DFT results

HSE06 on r2SCAN geometries run on amorphous InGaZnO4 (cooled at 270 K/ps), In atom (neighbours O at 2.09, 2.11, 2.11, 2.14 and 2.21 Å; nearest metal Ga at 3.12 Å; 4.6 Å from the defect) at an O vacancy holding one H (charge 0; as H on metal; the missing O was bonded to 2 In and 1 Ga; nearest metals Ga at 1.9 Å, In at 2.3 Å, Zn at 2.7 Å, In at 2.7 Å and In at 3.6 Å) (remark: a learned potential made the glass; it may ionize in a larger cell; this form is never the stable one in HSE06) finished: integrated s spin density within the atom's PAW sphere = 0.004 electrons, p-electron spin moment of the atom within its PAW sphere = 0.001 electrons, d-orbital spin population in the atom's PAW sphere = 0.000 electrons
HSE06 on r2SCAN geometries run on amorphous In-Ga oxide (In:Ga = 1:1), In atom (neighbours O at 2.10, 2.13, 2.14, 2.15 and 2.25 Å; nearest metal In at 3.17 Å; 7.23 Å from the defect) at an O vacancy holding one H (charge 0; as H on metal; the missing O was bonded to 2 In and 1 Ga; nearest metals Ga at 2.0 Å, In at 2.0 Å, In at 2.1 Å, In at 3.7 Å and Ga at 3.7 Å) (remark: a learned potential made the glass; it may ionize in a larger cell; this form is never the stable one in HSE06) finished: integrated s spin density within the atom's PAW sphere = 0.003 electrons, p-electron spin moment of the atom within its PAW sphere = 0.000 electrons, d-orbital spin population in the atom's PAW sphere = 0.000 electrons
HSE06 on r2SCAN geometries run on amorphous oxide with a metal composition of In:Ga:Zn = 1:2:1, O atom (neighbours Ga at 1.91 Å (which has 5 O), Ga at 2.14 Å (3 O), In at 2.16 Å (5 O), In at 2.26 Å (5 O); 3.78 Å from the defect) at an O vacancy holding one H (charge 0; as H on metal; the missing O was bonded to 2 Ga and 1 Zn; nearest metals Ga at 1.7 Å, Ga at 1.9 Å, Zn at 2.6 Å, Ga at 3.0 Å and Ga at 3.2 Å) (remark: a learned potential made the glass; it may ionize in a larger cell; this form is never the stable one in HSE06) finished: integrated s spin density within the atom's PAW sphere = 0.008 electrons, p-electron spin moment of the atom within its PAW sphere = 0.039 electrons
LAK on r2SCAN geometries run on amorphous In-Ga-Zn oxide (In:Ga:Zn = 4:2:3), In atom (neighbours O at 2.06, 2.07, 2.10, 2.15 and 2.34 Å; nearest metal Ga at 2.97 Å; 4.13 Å from the defect) at an O vacancy with one H 3.1 Å away (charge 0; as H on metal; the missing O was bonded to 1 In, 1 Ga and 2 Zn; the metals nearest to the vacant site are Zn at 1.9 Å, In at 2.2 Å, In at 2.4 Å, Ga at 2.7 Å and Ga at 3.4 Å) (remark: a learned potential made the glass; it may ionize in a larger cell; this form is never the stable one in HSE06) finished: integrated s spin density within the atom's PAW sphere = 0.004 electrons, p-electron spin moment of the atom within its PAW sphere = 0.002 electrons, d-orbital spin population in the atom's PAW sphere = 0.001 electrons
HSE06 on r2SCAN geometries run on amorphous gallium zinc oxide with an atomic Ga:Zn ratio of 1:2, Ga atom (neighbours O at 1.77, 1.78 and 1.80 Å; nearest metal Zn at 3.19 Å; 2.34 Å from the defect) at an O vacancy (charge +1; the missing O was bonded to 3 Ga and 1 Zn; nearest metals Ga at 1.7 Å, Ga at 1.9 Å, Ga at 2.3 Å, Zn at 2.4 Å and Ga at 3.1 Å) (remark: a learned potential made the glass; this form is never the stable one in HSE06) finished: integrated s spin density within the atom's PAW sphere = -0.001 electrons, p-electron spin moment of the atom within its PAW sphere = 0.000 electrons, d-orbital spin population in the atom's PAW sphere = 0.003 electrons
LAK on r2SCAN geometries run on amorphous In-Ga-Zn oxide (In:Ga:Zn = 2:1:1), In atom (neighbours O at 2.02, 2.11, 2.17, 2.17 and 2.39 Å; nearest metal In at 3.14 Å; 4.36 Å from the defect) at an O vacancy with one H 3.4 Å away (charge 0; as H on metal; the missing O was bonded to 3 In and 1 Zn; the metals nearest to the vacant site are Ga at 1.7 Å, In at 1.8 Å, In at 2.3 Å, Zn at 2.9 Å and In at 3.6 Å) (remark: a learned potential made the glass; this form is never the stable one in HSE06) finished: integrated s spin density within the atom's PAW sphere = 0.004 electrons, p-electron spin moment of the atom within its PAW sphere = 0.001 electrons, d-orbital spin population in the atom's PAW sphere = 0.000 electrons
HSE06 on r2SCAN geometries run on amorphous indium zinc oxide with an atomic In:Zn ratio of 1:1, O atom (neighbours Zn at 1.99 Å (which has 4 O), Zn at 2.01 Å (4 O), In at 2.01 Å (3 O); 3.89 Å from the defect) at an O vacancy holding one H (charge 0; as H on metal; the missing O was bonded to 1 In and 2 Zn; nearest metals Zn at 1.6 Å, In at 2.1 Å, Zn at 2.3 Å, In at 2.9 Å and Zn at 3.4 Å) (remark: a learned potential made the glass; this form is never the stable one in HSE06) finished: integrated s spin density within the atom's PAW sphere = 0.003 electrons, p-electron spin moment of the atom within its PAW sphere = 0.066 electrons
HSE06 on r2SCAN geometries run on amorphous indium gallium oxide with an atomic In:Ga ratio of 1:2, Ga atom (neighbours O at 1.81, 1.85 and 1.90 Å; H at 1.58 Å; nearest metal In at 2.95 Å; 1.58 Å from the defect) at an O vacancy holding one H (charge 0; as H on metal; the missing O was bonded to 1 In and 3 Ga; nearest metals Ga at 1.4 Å, Ga at 2.2 Å, In at 2.3 Å, Ga at 2.7 Å and Ga at 3.3 Å) (remark: a learned potential made the glass; it may ionize in a larger cell; this form is never the stable one in HSE06) finished: integrated s spin density within the atom's PAW sphere = 0.044 electrons, p-electron spin moment of the atom within its PAW sphere = 0.044 electrons, d-orbital spin population in the atom's PAW sphere = 0.001 electrons
HSE06 on r2SCAN geometries run on amorphous oxide with a metal composition of In:Ga:Zn = 10:1:1, O atom (neighbours In at 2.16 Å (which has 4 O), In at 2.31 Å (6 O), In at 2.33 Å (5 O), In at 2.59 Å (5 O), In at 2.62 Å (5 O); 2.99 Å from the defect) at an O vacancy (charge +1; the missing O was bonded to 3 In; nearest metals In at 2.2 Å, In at 2.3 Å, In at 2.8 Å, Zn at 3.6 Å and In at 3.7 Å) (remark: a learned potential made the glass; it may ionize in a larger cell; this form is never the stable one in HSE06) finished: integrated s spin density within the atom's PAW sphere = 0.010 electrons, p-electron spin moment of the atom within its PAW sphere = 0.081 electrons
r2SCAN run on amorphous oxide with a metal composition of In:Ga:Zn = 1:1:4, In atom (neighbours O at 2.06, 2.08 and 2.08 Å; nearest metal Zn at 3.07 Å; 1.89 Å from the defect) with the most spin in its sphere at an O vacancy with one H 3.6 Å away (charge 0; as H on metal; the missing O was bonded to 2 In and 2 Zn; the metals nearest to the vacant site are In at 1.9 Å, In at 2.2 Å, Zn at 2.3 Å, Zn at 2.5 Å and In at 3.5 Å) (remark: a learned potential made the glass; it may ionize in a larger cell; this form is never the stable one in HSE06) finished: integrated s spin density within the atom's PAW sphere = 0.076 electrons, p-electron spin moment of the atom within its PAW sphere = 0.068 electrons, d-orbital spin population in the atom's PAW sphere = 0.011 electrons
HSE06 on r2SCAN geometries run on amorphous In-Ga-Zn oxide (In:Ga:Zn = 2:1:2), Ga atom (neighbours O at 1.83, 1.86 and 1.96 Å; nearest metal Ga at 2.72 Å; 2.26 Å from the defect) with the most spin in its sphere at an O vacancy holding one H (charge 0; as H on metal; the missing O was bonded to 2 Ga and 1 Zn; nearest metals Ga at 1.7 Å, Zn at 1.9 Å, Ga at 2.3 Å, Zn at 3.0 Å and In at 3.4 Å) (remark: a learned potential made the glass; it may ionize in a larger cell; this form is never the stable one in HSE06) finished: integrated s spin density within the atom's PAW sphere = 0.159 electrons, p-electron spin moment of the atom within its PAW sphere = 0.120 electrons, d-orbital spin population in the atom's PAW sphere = 0.003 electrons
r2SCAN run on amorphous In-Zn oxide (In:Zn = 1:5), O atom (neighbours Zn at 1.89 Å (which has 3 O), Zn at 1.97 Å (4 O), Zn at 2.01 Å (4 O), In at 2.23 Å (4 O); 3.37 Å from the defect) at an O vacancy holding one H (charge 0; as H on metal; the missing O was bonded to 3 In; nearest metals In at 2.1 Å, In at 2.2 Å, In at 2.8 Å, In at 3.5 Å and Zn at 3.6 Å) (remark: a learned potential made the glass; it may ionize in a larger cell; this form is never the stable one in HSE06) finished: integrated s spin density within the atom's PAW sphere = 0.008 electrons, p-electron spin moment of the atom within its PAW sphere = 0.055 electrons
LAK on r2SCAN geometries run on amorphous indium gallium oxide with an atomic In:Ga ratio of 1:5, Ga atom (neighbours O at 1.85, 1.85, 1.87, 2.02 and 2.35 Å; nearest metal Ga at 2.76 Å; 4.1 Å from the defect) at an O vacancy with one H 2.1 Å away (charge 0; as H on metal; the missing O was bonded to 3 Ga; the metals nearest to the vacant site are Ga at 1.7 Å, Ga at 2.2 Å, Ga at 2.4 Å, Ga at 3.2 Å and Ga at 3.4 Å) (remark: a learned potential made the glass; this form is never the stable one in HSE06) finished: integrated s spin density within the atom's PAW sphere = 0.002 electrons, p-electron spin moment of the atom within its PAW sphere = 0.002 electrons, d-orbital spin population in the atom's PAW sphere = 0.000 electrons
HSE06 on r2SCAN geometries run on amorphous gallium zinc oxide with an atomic Ga:Zn ratio of 2:1, Zn atom (neighbours O at 2.01, 2.01, 2.01 and 2.01 Å; nearest metal Zn at 2.72 Å; 6.38 Å from the defect) at an O vacancy holding one H (charge 0; as H on metal; the missing O was bonded to 2 Ga and 1 Zn; nearest metals Ga at 1.8 Å, Ga at 1.9 Å, Zn at 3.3 Å, Ga at 3.3 Å and Ga at 3.3 Å) (remark: a learned potential made the glass; the structure isn't a minimum in HSE06; it may ionize in a larger cell; this form is never the stable one in HSE06) finished: integrated s spin density within the atom's PAW sphere = 0.005 electrons, p-electron spin moment of the atom within its PAW sphere = 0.002 electrons, d-orbital spin population in the atom's PAW sphere = 0.000 electrons
HSE06 on r2SCAN geometries run on amorphous oxide with a metal composition of In:Ga:Zn = 3:2:1, In atom (neighbours O at 2.07, 2.12, 2.15 and 2.20 Å; nearest metal Ga at 2.94 Å; 1.98 Å from the defect) with the most spin in its sphere at an O vacancy with one H 2.8 Å away (charge 0; as H on metal; the missing O was bonded to 1 In, 1 Ga and 2 Zn; the metals nearest to the vacant site are Ga at 2.0 Å, In at 2.0 Å, Zn at 2.2 Å, Zn at 2.5 Å and In at 3.6 Å) (remark: a learned potential made the glass; it may ionize in a larger cell; this form is never the stable one in HSE06) finished: integrated s spin density within the atom's PAW sphere = 0.078 electrons, p-electron spin moment of the atom within its PAW sphere = 0.044 electrons, d-orbital spin population in the atom's PAW sphere = 0.010 electrons
r2SCAN run on amorphous Ga-Zn oxide (Ga:Zn = 1:1), O atom (neighbours Ga at 1.85 Å (which has 4 O), Zn at 1.98 Å (4 O), Zn at 2.00 Å (3 O), Zn at 2.27 Å (5 O); 5.92 Å from the defect) at an O vacancy holding one H (charge 0; as H on metal; the missing O was bonded to 2 Ga and 1 Zn; nearest metals Ga at 1.9 Å, Ga at 2.0 Å, Zn at 3.4 Å, Ga at 3.7 Å and Ga at 3.7 Å) (remark: a learned potential made the glass; this form is never the stable one in HSE06) finished: integrated s spin density within the atom's PAW sphere = 0.006 electrons, p-electron spin moment of the atom within its PAW sphere = 0.041 electrons
r2SCAN run on amorphous In-Ga-Zn oxide (In:Ga:Zn = 1:4:1), H atom (neighbours Ga at 1.68 Å (which has 4 O), In at 2.02 Å (5 O); nearest O at 2.60 and 2.85 Å) at an O vacancy holding one H (charge 0; as H on metal; the missing O was bonded to 1 In, 1 Ga and 1 Zn; nearest metals In at 1.9 Å, Ga at 1.9 Å, Zn at 2.3 Å, Ga at 3.5 Å and Ga at 3.7 Å) (remark: a learned potential made the glass; it may ionize in a larger cell; this form is never the stable one in HSE06) finished: integrated s spin density within the atom's PAW sphere = 0.013 electrons
HSE06 on r2SCAN geometries run on amorphous In-Ga-Zn oxide (In:Ga:Zn = 1:3:6), O atom (neighbours Ga at 1.86 Å (which has 4 O), Ga at 1.87 Å (3 O), Zn at 1.96 Å (5 O); 3.31 Å from the defect) at an O vacancy holding one H (charge 0; as H on metal; the missing O was bonded to 1 In, 1 Ga and 1 Zn; nearest metals Ga at 2.1 Å, Zn at 2.2 Å, In at 2.2 Å, Zn at 3.3 Å and Zn at 3.5 Å) (remark: a learned potential made the glass; it may ionize in a larger cell; this form is never the stable one in HSE06) finished: integrated s spin density within the atom's PAW sphere = 0.009 electrons, p-electron spin moment of the atom within its PAW sphere = 0.039 electrons
LAK on r2SCAN geometries run on amorphous oxide with a metal composition of In:Ga:Zn = 2:3:1, H atom (neighbours Zn at 1.73 Å (which has 4 O), In at 1.84 Å (5 O); nearest O at 2.42 and 2.50 Å) at an O vacancy with one H 2.3 Å away (charge 0; as H on metal; the missing O was bonded to 2 In and 1 Ga; the metals nearest to the vacant site are Ga at 1.6 Å, In at 1.9 Å, In at 3.3 Å, In at 3.4 Å and Ga at 3.6 Å) (remark: a learned potential made the glass; this form is never the stable one in HSE06) finished: integrated s spin density within the atom's PAW sphere = 0.010 electrons
HSE06 on r2SCAN geometries run on amorphous oxide with a metal composition of In:Ga:Zn = 1:1:2, In atom (neighbours O at 2.10, 2.11, 2.12, 2.14 and 2.36 Å; nearest metal Ga at 3.22 Å; 4.22 Å from the defect) at an O vacancy with one H 3.6 Å away (charge 0; as H on metal; the missing O was bonded to 1 In, 1 Ga and 2 Zn; the metals nearest to the vacant site are In at 2.0 Å, In at 2.0 Å, Zn at 2.1 Å, Ga at 2.6 Å and Zn at 3.3 Å) (remark: a learned potential made the glass; it may ionize in a larger cell; this form is never the stable one in HSE06) finished: integrated s spin density within the atom's PAW sphere = 0.006 electrons, p-electron spin moment of the atom within its PAW sphere = 0.002 electrons, d-orbital spin population in the atom's PAW sphere = 0.000 electrons